DFT results

second transition state in the aqueous cleavage of the Si-Sb bond of SiH2(OH)-SbH2 (a cluster model of antimony-doped silicon) by OH⁻, 3 further explicit waters, etchant at 1 mol/L, associative path; at this point: Si-Sb breaks | ωB97M-V/SMD//B3LYP-D4 | Wiberg bond index of the Si–Sb bond to the leaving group 0.40 | IAO net charge q(Si) of the central atom 1.21 e | IAO charge q(Sb) of the leaving atom -0.42 e
tetragonal (P42/nmc) Hf0.5Zr0.5O2 with Ti on 9.38% of the cation sites, stress-free, one quasi-random Zr15Hf14Ti3O64 cell | hybrid DFT (HSE06) (remark: the same calculation in r2SCAN+rVV10 missed its lab check; the tetragonal cell is distorted, and is tetragonal only on average) | average low-frequency dielectric constant at constant strain 52.7 | smallest principal value of εr^S (static) 18.3 | intermediate principal static κ at fixed strain 31.0 | highest principal component of the static clamped-strain permittivity 108.9
gas-phase reaction Cr(acac)3 → Cr(acac)2 + acac, acac: acetylacetonato | a collision-limit estimate on ωB97M-V//PBE0-D3(BJ) (remark: not checked against measurements) | upper bound on log10(k∞/s⁻¹) at 200 °C -13.0 | upper bound on log10(k∞/s⁻¹) at 300 °C -7.0 | upper bound on log10(k∞/s⁻¹) at 400 °C -2.7
scandium trialuminide (space group No. 221), freestanding 1.84 nm thick membrane with (100) surface orientation, made, 9-layer slab, Al-terminated on both sides | DFT (r2SCAN) (remark: not checked against measurements) | excess energy with respect to bulk at 0 K with metallic aluminum as the reference for surplus atoms 0.153 eV atom⁻¹ | excess energy normalised by nominal surface area (T = 0 K, extra atoms referred to aluminum metal) 1.32 J/m^2